Calculated properties

At the HSE06 at r2SCAN's lattice level, a complex of a Zn monovacancy and substitutional S on the O site in zincite (ZnO) (q = 0, point group Cs) shows a S-O bond distance at the defect site of 1.726 Å.